formula; symmetry; case; method; remark; result
ordered Pb2CdSe1.5Te1.5; Cm; at 1.5 GPa; r²SCAN; -; calculated smallest valence-to-conduction band gap at the same k-point 0.958 eV
AgRuF6; R-3; -; PBEsol; doubtful; electron effective mass 1.42 m₀